Computed values

crystal	space group	system	theory	remark	result
Ni3Mg2Ge	R-3m	-	phonons alone in PBEsol, at 300 K	-	electron mean free path λ (300 K) 15.2 nm
WTe2	Pnma	-	Boltzmann transport with scattering in proportion to the density of states (r2SCAN's bands fitted to HSE06's, with spin-orbit coupling)	-	undoped Seebeck coefficient at 600 K (scattering rate proportional to the DOS) -61 μV/K; n-type Seebeck coefficient S (n = 10²⁰ cm⁻³, T = 600 K, scattering rate ∝ DOS) -66 μV/K; thermopower at p = 10²⁰ cm⁻³ and T = 600 K with a scattering rate proportional to the density of states -34 μV/K
AuAgSb2Te2	Cc	temperature: 600, bands: hse06, carriers: holes, doping: 19	strained cells' levels (r2SCAN, without spin-orbit coupling)	-	hole deformation potential Ξh 2.6 eV
SnHf2Pt3S12	C2/m	-	r2SCAN+rVV10	-	net spin moment 0.00 μB/atom
ordered CoGa0.5Al0.5	Fm-3m	-	r²SCAN	-	atomic volume 11.5 Å³ per atom
Ta2O3Cl3	Amm2	gap: G0W0, wavelength: 428, thickness: 500	r²SCAN	-	calculated EP at the smallest direct gap 0.00 eV
Cu8GeS6	Pmn21	(100) surface	r²SCAN	may be polar	surface formation energy 0.31 J m-2
orthorhombic perovskite TcSrO3	Pnma	-	r²SCAN	-	net spin moment 0.00 μB/atom
BiIrSe2	R-3m	-	r2SCAN+rVV10	-	atomic volume 24.7 Å³ per atom
SrAg4Au	P-6m2	-	r²SCAN	-	net spin moment 0.00 μB/atom
In4RaTe7	Pc	-	HSE06	-	calculated energy band gap 1.79 eV
beta-SrCN2	-	-	r2SCANh	-	calculated energy band gap 4.21 eV
Ba2Ge4Te3Se7	R32	-	r2SCAN+rVV10	-	bulk modulus B 29 GPa
Ga7N6	R3m	-	r²SCAN	-	calculated density 6.11 g/cm^3; decomposition energy (negative if stable) 33 meV atom⁻¹; cohesive energy (E_coh) 4.31 eV/atom; N(EF) 0.02 per eV per atom
V2Ti3Ga2O12	C2/m	-	r2SCAN+U	-	net spin moment 0.00 μB/atom
HfZnCs2Te4	C2/c	-	r2SCAN+rVV10	-	formation energy from the elements -1.00 eV/atom